First-principles data

When subsurface interstitial F under the Ni/Si-terminated NiSi(010) surface (axes b < a < c, the most weakly bound atom of an adsorbed layer of 5.2 F atoms/nm² (3 per cell), with the others left on the surface, most stable site up to 2.15 Å deep) is calculated with rev-vdW-DF2 (remark: a host atom moved far off its site; metastable, as a structure with a displaced host atom lies lower), the maximum displacement of a substrate atom due to all F atoms in the supercell is 1.45 Å and the elastic energy stored in the cell's host lattice by all its fluorine atoms is 2.00 eV.

When the transition state for diffusion of N into the Ru(10-10) surface (the most weakly bound atom of an adsorbed layer of 4.3 N atoms/nm² (3 per cell), with the others left on the surface, between its most stable site on the surface and that up to 2.15 Å deep) is calculated with rev-vdW-DF2, the maximum displacement of a substrate atom due to all N atoms in the supercell is 0.87 Å and the elastic energy stored in the cell's host lattice by all its nitrogen atoms is 2.17 eV.

When subsurface interstitial O under the Mo/Si-terminated tetragonal MoSi2(110) surface (the most weakly bound atom of an adsorbed layer of 9.3 O atoms/nm² (5 per cell), with the others left on the surface, most stable site up to 2.15 Å deep) is calculated with rev-vdW-DF2 (remark: metastable, as a structure with a displaced host atom lies lower), the maximum displacement of a substrate atom due to all O atoms in the supercell is 1.45 Å and the elastic energy stored in the cell's host lattice by all its oxygen atoms is 3.51 eV.